{"formula": "SrLa₂Y₂O₇", "sg": "Cmcm", "xc": "HSE06", "E_f [eV atom⁻¹]": -3.4}
{"formula": "6H-BaTcO₃", "sg": "P6₃/mmc", "xc": "r²SCAN", "E_f [eV atom⁻¹]": -2.4}
{"formula": "BeGaPSe", "sg": "R3m", "xc": "r²SCAN", "E_f [eV atom⁻¹]": -0.7}
{"formula": "ZrFe₆Sn₆", "sg": "P6/mmm", "xc": "r²SCAN", "E_f [eV atom⁻¹]": 0.0}
{"formula": "VNi", "sg": "P4/mmm", "xc": "r²SCAN", "E_f [eV atom⁻¹]": -0.2}
{"formula": "SrY₂Te₄", "sg": "P2/m", "xc": "r²SCAN", "E_f [eV atom⁻¹]": -1.8}
{"formula": "Mn₂Al", "sg": "I4/mmm", "xc": "r²SCAN", "E_f [eV atom⁻¹]": -0.2}
{"formula": "spinel Fe₂GeO₄", "xc": "HSE06", "E_f [eV atom⁻¹]": -1.7}
{"formula": "Cs₃LiPb₄", "sg": "Cmcm", "xc": "r²SCAN", "E_f [eV atom⁻¹]": -0.4}
{"formula": "BaAuO₂", "sg": "C2/m", "xc": "HSE06", "E_f [eV atom⁻¹]": -1.4}
{"formula": "Ga₂BiSb", "sg": "I4̄2d", "xc": "rev-vdW-DF2", "E_f [eV atom⁻¹]": 0.0}
{"formula": "GdFeO3-type YVO₃", "xc": "r²SCAN", "E_f [eV atom⁻¹]": -3.3}
{"formula": "Y₂MnFeO₆", "sg": "P2₁/c", "xc": "r2SCAN+U", "E_f [eV atom⁻¹]": -2.9}
{"formula": "ZrAgZn", "sg": "P6₃/mmc", "xc": "r²SCAN", "E_f [eV atom⁻¹]": -0.2}
{"formula": "Rh₃Ga", "sg": "I4/mmm", "xc": "r²SCAN", "E_f [eV atom⁻¹]": -0.4}
{"formula": "MnCoCuGe₂", "sg": "P3m1", "xc": "r²SCAN", "E_f [eV atom⁻¹]": -0.1}
{"formula": "TiF₃", "sg": "C2/c", "xc": "r2SCAN+U+rVV10", "E_f [eV atom⁻¹]": -3.7, "measured": "TiF3 (R-3c): formation enthalpy = -1435.5 kJ/mol (298.15 K)"}
{"formula": "ScIn₇", "sg": "Fm3̄m", "xc": "r²SCAN", "E_f [eV atom⁻¹]": -0.2}
{"formula": "PdP₂", "sg": "C2/c", "xc": "HSE06", "E_f [eV atom⁻¹]": -0.6}
{"formula": "monoclinic MoO2", "sg": "P21/c", "xc": "r2SCAN0", "E_f [eV atom⁻¹]": -2.1, "measured": "formation enthalpy = -587.9 kJ/mol, or -2.031 eV/atom (monoclinic, 298 K)"}
{"formula": "Ba3Ru2O9", "sg": "R-3c", "xc": "r²SCAN", "E_f [eV atom⁻¹]": -2.0}
{"formula": "chalcopyrite MgSiAs₂", "xc": "r²SCAN", "E_f [eV atom⁻¹]": -0.4}
{"formula": "K2PbCl4", "sg": "Pbam", "xc": "r²SCAN", "E_f [eV atom⁻¹]": -1.9}
{"formula": "Ag₂CuAsS₄", "sg": "I4̄2m", "xc": "r²SCAN", "E_f [eV atom⁻¹]": -0.2}
{"formula": "CaIn₂Cl₄", "sg": "Pbam", "xc": "r²SCAN", "E_f [eV atom⁻¹]": -1.7}
{"formula": "Ag3TeS", "sg": "P-1", "xc": "r2SCAN+rVV10", "E_f [eV atom⁻¹]": 0.0}
{"formula": "Rh₈Pd", "sg": "I4/mmm", "xc": "r²SCAN", "E_f [eV atom⁻¹]": 0.0}
{"formula": "Fe₇Si₄O₁₆", "sg": "P2₁/c", "xc": "r2SCAN+U", "E_f [eV atom⁻¹]": -2.2}
{"formula": "ZnSiAsP", "sg": "I2₁2₁2₁", "xc": "r2SCAN+rVV10", "E_f [eV atom⁻¹]": -0.3}
{"formula": "Ca₃Si₂As₄", "sg": "P2₁/c", "xc": "r²SCAN", "E_f [eV atom⁻¹]": -1.0}
{"formula": "CsCl-type MgRh", "sg": "Pm-3m", "xc": "r²SCAN", "E_f [eV atom⁻¹]": -0.5}
{"formula": "rhombohedral LiNbO₃", "sg": "R3c", "xc": "HSE06", "E_f [eV atom⁻¹]": -2.7, "measured": "formation enthalpy = -1338 kJ/mol"}